Calculated properties

We ran HSEsol on a (10-10) slab of NaIrS2 (space group P-3m1) (6.3-Å-thick slab) and found that its theoretical energy band gap is 1.02 eV.

We ran optB88-vdW on a neutral vacant Ga site (Va_Ga) (site 3 of 3) in Ga3Al3P4As2 (space group Cm) (relative to the pure elements, supercell of 36 atoms) (remark: doubtful: it includes the strain energy of another functional's geometry) and found that its formation enthalpy is 3.60 eV.

When Pd6AuCu2Sn3 (space group Pmmm) is calculated with DFT (LDA), the N(E) within ~0.4 eV of EF is 0.443 states/eV per atom.

When neutral Cu on the Si site (Cu_Si) in Chinese purple (BaCuSi2O6) (space group I4/mmm) (40-atom simulation cell) is calculated with r2SCAN+D4 (remark: doubtful: the moment doesn't fit the electron count, so bands are partly filled on this k-mesh), the total spin magnetic moment of the cell is 2.876 μB and the maximum atom-resolved spin moment is 0.677 μB.